According to PBEsol ΔSCF on r2SCAN geometries, a silicon–vacancy defect pair (SiB–VN) in h-BN [No. 194] (at the measured lattice, charge +2, atom: N with 2 B at 1.43 to 1.46 Å and 1 Si at 1.70 Å, 1.7 Å from the defect) (remark: such values missed their lab check) has a N 1s core-electron binding energy shift (ΔCEBE) relative to the pristine lattice of 1.63 eV.
According to PBEsol ΔSCF on r2SCAN+rVV10 geometries, an N atom (bonded to 2 C and Hf; one of 2 alike) of intact adsorbed HfCp(NMe2)3 on hydroxylated monoclinic HfO2(001), with 7.6 bridging OH per nm² (coverage 0.95 per nm²) (remark: not checked against measurements; partly dissociated, with a bond stretched by over 18%; at best metastable, as a reacted form is lower) has a nitrogen 1s core-electron binding-energy shift relative to N bonded to 2 C and Hf in gaseous HfCp(NMe2)3, averaged over 3 such atoms of -0.43 eV.
According to r2SCAN ΔSCF, an N atom (bonded to 5 Ta at 2.07 to 2.70 Å; 3.2 Å from the defect's centre; in the electrode's outer plane) at C on O's site (2.2 Å into the monoclinic HfO2(001) from the electrode's outer plane) in a stack of monoclinic HfO2(001) between TaN(001) electrodes (remark: atoms' shifts narrowly missed their lab check; one small model of the interface; the stack has a lower, rebuilt form) has a defect-induced shift in the N 1s binding energy of the same atom of -0.45 eV.
According to PBEsol ΔSCF on r2SCAN+rVV10 geometries, an N atom (in C3H11AlNO3; bonded to 3 C and Al) of the adsorbed product of the step O-AlH2(NMe3)* + O3 → O-AlH(NMe3)(OOOH)* (earlier: AlH3(NMe3) binds at O-H and loses H as H2) on OH-terminated α-cristobalite SiO<sub>2</sub>(101) bearing 4.9 single Si–OH groups per square nanometer (adsorbate coverage of 0.61 per nm²) (remark: not checked against measurements; the product may have lower forms) has a core-level N 1s binding-energy shift (relative to N bonded to 3 C and Al in gaseous AlH3(NMe3)) of 0.33 eV.
According to HSE06 ΔSCF on r2SCAN+rVV10 geometries, an N atom (in C4H13N2Si; bonded to 2 C and Si) of the adsorbed product of the step O-H* + SiH(NMe2)3 → O-SiH(NMe2)2* + HNMe2 on chlorinated α-Al<sub>2</sub>O<sub>3</sub>(0001), with 5.1 terminal Cl and 5.1 bridging OH per nm² (adsorbate coverage of 0.73 per nm²) (remark: not checked against measurements; the product may have lower forms) has a N 1s core-level shift relative to N bonded to 2 C and Si in gas-phase SiH(NMe2)3 of 1.60 eV.
At the r2SCAN ΔSCF on r2SCAN+rVV10 geometries level, an N atom (in C8H20N2OTa; bonded to 2 C and Ta) of the adsorbed product of the step O-Ta(NtBu)(NEt2)2* + H2O → O-Ta(NtBu)(NEt2)(OH)* + HNEt2 (earlier: Ta(NtBu)(NEt2)3 binds at O-H and loses NEt2 as HNEt2) on hydroxylated (0001) slab of hexagonal La<sub>2</sub>O<sub>3</sub> (OH coverage: 10.0 nm⁻²) (adsorbate coverage of 0.83 per nm²) (remark: not checked against measurements; one of several forms of this termination; the surface is metastable, as it has a lower form; the product may have lower forms; a little less sure, as it converged slowly) shows a N 1s XPS binding-energy shift relative to the N with 2 C neighbours and one Ta neighbour in gas-phase Ta(NtBu)(NEt2)3 of -1.44 eV and a final-state (screening) part of the N 1s shift (relative to N bonded to 2 C and Ta in gaseous Ta(NtBu)(NEt2)3) of -0.67 eV.
At the r2SCAN ΔSCF level, Ca on Al's site next to Ge on Al's site in wurtzite AlN [P63mc] (charge 0, atom: N with 1 Ge at 1.81 Å, 2 Al at 1.85 to 1.87 Å and 1 Ca at 2.22 Å, 1.8 Å from the defect) (remark: such values missed their lab check) shows a N 1s core-electron binding energy shift (ΔCEBE) relative to the pristine lattice of -0.11 eV, an initial-state N 1s binding-energy shift with respect to the pristine crystal of 0.03 eV and a core-hole screening component of the nitrogen 1s XPS chemical shift vs. the defect-free crystal of -0.14 eV.
According to r2SCAN ΔSCF on r2SCAN+rVV10 geometries, an N atom (in C2H6N; bonded to 2 C, and to Si of the surface) of reacted Ti(NMe2)4 (split into C6H18N3Ti (on N and Si) and C2H6N (on Si)) on bare β-Si3N4(0001) (coverage 0.67 per nm²) (remark: not checked against measurements; the surface is metastable, as it has a lower form; other products may be lower) has a ΔBE(N 1s) vs. N bonded to 2 C and Ti in Ti(NMe2)4(g) of 0.98 eV, an initial-state part of the N 1s shift (relative to N bonded to 2 C and Ti in gaseous Ti(NMe2)4) of 1.80 eV and a final-state (screening) part of the N 1s shift (relative to N bonded to 2 C and Ti in gaseous Ti(NMe2)4) of -0.82 eV.
At the HSE06 ΔSCF on r2SCAN+rVV10 geometries level, an N atom (in C2H6N; bonded to 2 C, and to Ga of the surface) of reacted SiH(NMe2)3 (split into C4H13N2Si (on Ga and N) and C2H6N (on Ga)) on clean GaN(10-10) (adsorbate coverage of 1.01 per nm²) (remark: not checked against measurements; other products may be lower) shows a N 1s core-level shift relative to N bonded to 2 C and Si in gas-phase SiH(NMe2)3 of -1.20 eV.
According to HSE06 ΔSCF, an N atom (bonded to 4 Ga at 1.90 to 1.95 Å; 3.2 Å from the defect's centre; 1.7 Å into the GaN from the interface at the Ga face (0001) of GaN) at an N vacancy with added O (charge +1; 1.5 Å into the GaN from the interface at the Ga face (0001) of GaN) in a stack of Al2O3 on GaN(0001) (remark: atoms' shifts narrowly missed their lab check; one small model of the interface; the glass has partly ordered) has a defect-induced shift in the N 1s binding energy of the same atom of 0.52 eV.
According to PBEsol ΔSCF on r2SCAN geometries, N on C's site next to Ti on Si's site in 4H-SiC [P63mc] (4H polytype, charge +1, on the C site with 4 Si at 1.88 to 1.90 Å and the Si site with 4 C at 1.88 to 1.89 Å, atom: N with 3 Si at 1.86 to 1.87 Å and 1 Ti at 2.03 Å, part of the defect) (remark: such values missed their lab check) has a N 1s XPS chemical shift vs. N on the C site (q = +1) of -0.48 eV.
At the PBEsol ΔSCF on HSE06 geometries level, an N atom (bonded to 3 Ga at 1.85 to 1.86 Å; 0.0 Å from the defect's centre; 1.1 Å into the GaN from the interface at the N face (000-1) of GaN) at an N dangling bond (backed by three Ga) (charge -1; 1.1 Å into the GaN from the interface at the N face (000-1) of GaN) in a stack of HfO2 on GaN(0001) (remark: atoms' shifts narrowly missed their lab check; one small model of the interface) shows a N 1s XPS chemical shift relative to the average binding energy inside defect-free GaN of -1.65 eV, an initial-state contribution to the N 1s core-level shift relative to the mean line position inside defect-free GaN of -1.61 eV and a ΔE<sub>B</sub>(N 1s), final-state component, referred to the average line inside the GaN in the defect-free structure of -0.04 eV.